DFT results

HfTiO4 in I-4m2
functional: DFT-PBEsol
remark: doubtful: the cell and its end members may not have kept one structure
excess enthalpy over a mechanical mixture of I41/amd TiO2 and I41/amd HfO2: 25.35 meV/atom